Formula & Case & Theory & Remark & Result \\
\hline
amorphous In-Ga-Zn oxide (In:Ga:Zn = 2:1:2) & Zn atom (bonded to 3 O; to 4 O without the defect; 1.76 Å from the defect) at an O vacancy (charge 0; the missing O was bonded to 3 In and 1 Zn; nearest metals In at 1.7 Å, Zn at 1.8 Å, In at 2.1 Å, In at 2.6 Å and Zn at 3.5 Å) & r2SCAN & such values missed their lab check; a learned potential made the glass; the sign means little, as η is near 1 & quadrupole coupling C_Q of ⁶⁷Zn -13.9 MHz; field-gradient asymmetry η 0.90 \\
amorphous Ga-Zn oxide (Ga:Zn = 1:5) & Zn atom (bonded to 3 O; to 4 O without the defect; 3.96 Å from the defect) at interstitial H (charge -1; as a hydroxyl; nearest metals Zn at 2.4 Å, Zn at 2.5 Å, Zn at 2.5 Å, Zn at 2.6 Å and Ga at 2.8 Å) & LAK on r²SCAN geometries & such values missed their lab check; a learned potential made the glass; metals trap two of the electrons, and in HSE06 such forms are almost never as stable as charge +1; includes a lasting rearrangement of the glass & quadrupole coupling C_Q of ⁶⁷Zn 49.8 MHz \\
amorphous multicomponent oxide with In, Ga and Zn cations in a mole ratio of 1:1:4 & Zn atom (bonded to 5 O; 3.63 Å from the defect) at an O vacancy holding one H (charge +1; as H on metal; the missing O was bonded to 1 Ga and 2 Zn; nearest metals Ga at 1.8 Å, Zn at 2.1 Å, Zn at 2.8 Å, Zn at 3.2 Å and Zn at 3.3 Å) & LAK on r²SCAN geometries & such values missed their lab check; a learned potential made the glass & quadrupole coupling C_Q of ⁶⁷Zn -20.9 MHz \\
amorphous In-Zn oxide (In:Zn = 1:5) & Zn atom (bonded to 4 O at 1.93 to 2.03 Å), defect-free, quenched sample 6 & r2SCAN & such values missed their lab check; a learned potential made the glass & quadrupole coupling C_Q of ⁶⁷Zn 12.2 MHz; field-gradient asymmetry η 0.39 \\
amorphous Ga-Zn oxide (Ga:Zn = 1:1) & Zn atom (bonded to 4 O at 1.93 to 2.02 Å), defect-free, quenched sample 7 & r2SCAN & such values missed their lab check; a learned potential made the glass & quadrupole coupling C_Q of ⁶⁷Zn -18.5 MHz; field-gradient asymmetry η 0.53 \\
amorphous multicomponent oxide with In, Ga and Zn cations in a mole ratio of 1:4:1 & Zn atom (bonded to 4 O at 1.89 to 2.09 Å), defect-free, melt-quenched sample 8 & r2SCAN & such values missed their lab check; a learned potential made the glass & quadrupole coupling C_Q of ⁶⁷Zn 23.9 MHz; field-gradient asymmetry η 0.72 \\
amorphous multicomponent oxide with In, Ga and Zn cations in a mole ratio of 5:1:3 & Zn atom (bonded to 4 O; 2.74 Å from the defect) at interstitial H (charge -1; as a hydroxyl; nearest metals Zn at 2.3 Å, Zn at 2.4 Å, In at 2.5 Å, Zn at 2.7 Å and Ga at 2.8 Å) & LAK on r²SCAN geometries & such values missed their lab check; a learned potential made the glass; the structure isn't a minimum in HSE06; it may ionize in a larger cell; metals trap two of the electrons, and in HSE06 such forms are almost never as stable as charge +1; includes a lasting rearrangement of the glass & quadrupole coupling C_Q of ⁶⁷Zn -22.3 MHz \\
amorphous multicomponent oxide with In, Ga and Zn cations in a mole ratio of 1:3:2 & Zn atom (bonded to 4 O; 2.52 Å from the defect) at an O vacancy holding two H (charge +2; as one H on metal and a hydroxyl; the missing O was bonded to 2 Ga and 2 Zn; nearest metals Zn at 1.5 Å, Ga at 1.9 Å, Zn at 2.2 Å, Ga at 2.3 Å and Ga at 3.3 Å) & HSE06 on r²SCAN geometries & such values missed their lab check; a learned potential made the glass & quadrupole coupling C_Q of ⁶⁷Zn 15.3 MHz \\
amorphous ternary oxide containing gallium and zinc in a mole ratio of 1 to 2 & Zn atom (bonded to 4 O at 1.87 to 2.07 Å), defect-free, melt-quenched sample 7 & HSE06 on r²SCAN geometries & such values missed their lab check; a learned potential made the glass; the sign means little, as η is near 1 & quadrupole coupling C_Q of ⁶⁷Zn 20.9 MHz \\
amorphous In-Ga-Zn oxide (In:Ga:Zn = 3:1:1) & Zn atom (with a share of the trapped electrons; neighbours O at 1.97, 2.00 and 2.04 Å; nearest metal In at 2.56 Å; 4.96 Å from the defect) at interstitial H (charge -1; as a hydroxyl; nearest metals Zn at 2.6 Å, In at 2.9 Å, In at 2.9 Å, Ga at 3.0 Å and In at 3.1 Å) & r2SCAN & such values missed their lab check; a learned potential made the glass; it may ionize in a larger cell; metals trap two of the electrons, and in HSE06 such forms are almost never as stable as charge +1; the sign means little, as η is near 1 & quadrupole coupling C_Q of ⁶⁷Zn -10.5 MHz; field-gradient asymmetry η 0.74 \\
amorphous multicomponent oxide with In, Ga and Zn cations in a mole ratio of 4:1:1 & Zn atom (bonded to 3 O; to 4 O without the defect; 2.50 Å from the defect) at an O vacancy holding one H (charge +1; as H on metal; the missing O was bonded to 2 In, 1 Ga and 1 Zn; nearest metals Ga at 1.9 Å, In at 2.3 Å, Zn at 2.5 Å, In at 2.7 Å and In at 3.9 Å) & HSE06 on r²SCAN geometries & such values missed their lab check; a learned potential made the glass; the sign means little, as η is near 1 & quadrupole coupling C_Q of ⁶⁷Zn -48.7 MHz \\
amorphous ternary oxide containing gallium and zinc in a mole ratio of 2 to 1 & Zn atom (bonded to 4 O; 2.72 Å from the defect) at interstitial H (charge +1; as a hydroxyl; nearest metals Zn at 2.4 Å, Zn at 2.5 Å, Ga at 2.6 Å, Zn at 2.7 Å and Ga at 3.0 Å) & LAK on r²SCAN geometries & such values missed their lab check; a learned potential made the glass; includes a lasting rearrangement of the glass & quadrupole coupling C_Q of ⁶⁷Zn -26.2 MHz \\
amorphous ternary oxide containing indium and zinc in a mole ratio of 1 to 2 & Zn atom (bonded to 4 O; 3.06 Å from the defect) at an O vacancy (charge 0; the missing O was bonded to 2 In and 2 Zn; nearest metals In at 1.8 Å, Zn at 1.8 Å, Zn at 2.5 Å, In at 2.7 Å and Zn at 3.1 Å) & r2SCAN & such values missed their lab check; a learned potential made the glass; the sign means little, as η is near 1 & quadrupole coupling C_Q of ⁶⁷Zn -16.0 MHz; field-gradient asymmetry η 0.97 \\
amorphous multicomponent oxide with In, Ga and Zn cations in a mole ratio of 1:3:6 & Zn atom (neighbours O at 1.89, 1.98, 2.01 and 2.48 Å; nearest metal Ga at 2.90 Å; 3.95 Å from the defect) at interstitial H (charge +1; as a hydroxyl; nearest metals Ga at 2.4 Å, Zn at 2.6 Å, Zn at 2.6 Å, Ga at 2.8 Å and Zn at 3.1 Å) & HSE06 on r²SCAN geometries & such values missed their lab check; a learned potential made the glass & quadrupole coupling C_Q of ⁶⁷Zn 40.3 MHz; field-gradient asymmetry η 0.66 \\
amorphous multicomponent oxide with In, Ga and Zn cations in a mole ratio of 2:1:3 & Zn atom (bonded to 4 O; 2.91 Å from the defect) at an O vacancy holding one H (charge +1; as H on metal; the missing O was bonded to 2 In and 2 Zn; nearest metals Zn at 2.0 Å, In at 2.3 Å, In at 2.3 Å, Zn at 3.0 Å and Zn at 3.1 Å) & HSE06 on r²SCAN geometries & such values missed their lab check; a learned potential made the glass & quadrupole coupling C_Q of ⁶⁷Zn 18.9 MHz \\
amorphous multicomponent oxide with In, Ga and Zn cations in a mole ratio of 1:1:2 & Zn atom (bonded to 4 O; 3.10 Å from the defect) at an O vacancy holding one H (charge -1; as H on metal; the missing O was bonded to 1 In and 3 Zn; nearest metals Zn at 1.7 Å, In at 1.8 Å, Zn at 2.2 Å, Zn at 2.5 Å and Zn at 3.5 Å) & HSE06 on r²SCAN geometries & such values missed their lab check; a learned potential made the glass; it may ionize in a larger cell; metals trap two of the electrons, and in HSE06 such forms are almost never as stable as charge +1 & quadrupole coupling C_Q of ⁶⁷Zn -21.8 MHz \\
amorphous ternary oxide containing indium and zinc in a mole ratio of 1 to 3 & Zn atom (bonded to 4 O; 2.57 Å from the defect) at an O vacancy (charge 0; the missing O was bonded to 4 Zn; nearest metals Zn at 1.2 Å, Zn at 1.5 Å, Zn at 2.6 Å, Zn at 3.0 Å and Zn at 3.0 Å) & r2SCAN & such values missed their lab check; a learned potential made the glass; it may ionize in a larger cell; includes a lasting rearrangement of the glass & quadrupole coupling C_Q of ⁶⁷Zn 23.4 MHz; field-gradient asymmetry η 0.54 \\
amorphous multicomponent oxide with In, Ga and Zn cations in a mole ratio of 3:2:1 & Zn atom (bonded to 4 O; 3.52 Å from the defect) at interstitial H (charge -1; as H on metal; nearest metals In at 1.8 Å, Zn at 2.1 Å, Ga at 2.7 Å, Zn at 3.1 Å and Ga at 3.5 Å) & LAK on r²SCAN geometries & such values missed their lab check; a learned potential made the glass; usually not the lowest form at this charge & quadrupole coupling C_Q of ⁶⁷Zn 24.0 MHz \\
amorphous ternary oxide containing gallium and zinc in a mole ratio of 5 to 1 & Zn atom (bonded to 4 O; 3.59 Å from the defect) at an O vacancy (charge +2; the missing O was bonded to 3 Ga; nearest metals Ga at 1.5 Å, Ga at 2.0 Å, Ga at 2.8 Å, Ga at 3.0 Å and Ga at 3.4 Å) & HSE06 on r²SCAN geometries & such values missed their lab check; a learned potential made the glass; the sign means little, as η is near 1 & quadrupole coupling C_Q of ⁶⁷Zn 8.7 MHz \\
amorphous multicomponent oxide with In, Ga and Zn cations in a mole ratio of 2:3:1 & Zn atom (bonded to 4 O; to 5 O without the defect; 3.74 Å from the defect) at interstitial H (charge -1; as a hydroxyl; nearest metals In at 2.6 Å, Ga at 2.8 Å, In at 2.9 Å, Ga at 3.0 Å and In at 3.1 Å) & LAK on r²SCAN geometries & such values missed their lab check; a learned potential made the glass; metals trap two of the electrons, and in HSE06 such forms are almost never as stable as charge +1; includes a lasting rearrangement of the glass & quadrupole coupling C_Q of ⁶⁷Zn 36.5 MHz \\
amorphous In-Zn oxide (In:Zn = 2:1) & Zn atom (bonded to 4 O; 2.98 Å from the defect) at interstitial H (charge +1; as a hydroxyl; nearest metals Zn at 2.4 Å, Zn at 2.5 Å, In at 2.6 Å, Zn at 2.6 Å and Zn at 3.0 Å) & HSE06 on r²SCAN geometries & such values missed their lab check; a learned potential made the glass; the sign means little, as η is near 1 & quadrupole coupling C_Q of ⁶⁷Zn -18.6 MHz \\